Simulation summary

Within r²SCAN with HSE06 band edges, the point defect V_{Ga} in BiGaTeO₆ (#149) (remark: further charges may be stable) is found to have a number of unpaired electrons in the +1 charge state of 0.00, a number of unpaired electrons in the 0 charge state of 1, a number of unpaired electrons in the -2 charge state of 1 and a number of unpaired electrons in the -3 charge state of 0.00.